Simulation summary

gaseous MoBr2⁺, quartet, cation of: molybdenum dibromide by ωB97X-D3(BJ) => charge on the Mo atom from Hirshfeld population analysis (HPA) 0.82 e, Hirshfeld charge per Br atom 0.09 e, Hirshfeld spin on Mo 2.90, Hirshfeld spin population per Br atom 0.05
gas-phase dissociative ionization e⁻ + NEt2 → CH3CH2NCH2 + CH3⁺ + 2 e⁻, parent molecule: diethylaminyl radical by CCSD(T)//ωB97X-D3(BJ) (remark: not checked against measurements) => thermodynamic threshold (T = 0 K) 10.75 eV
gaseous HfCp2H2, name: bis(cyclopentadienyl)dihydridohafnium by B2GP-PLYP-D3(BJ)//ωB97X-D3(BJ) (remark: not checked against measurements; an electronic state is unsure) => vertical ionization potential 9.02 eV
α-quartz SiO2, substitutional N impurity at the O site (N_O), charge +1, spin 1, about C1 symmetry, nucleus: O with 2 Si at 1.59 to 1.63 Å, 2.57 Å from the atom with the most spin by r2SCAN on HSE06 geometries (remark: HSE06, which gave the structure, may spread the hole too far) => ¹⁷O quadrupolar coupling constant C_Q -4.60 MHz, spin density integrated over the atom's Voronoi cell 0.060 electrons